Calculated properties

We ran LDA+SOC on MnGaGe [P4/nmm] and found that its net magnetization is 0.53 μ_B/atom. As measured, it has a saturation moment per atom of 0.553 μB (Cu2Sb type).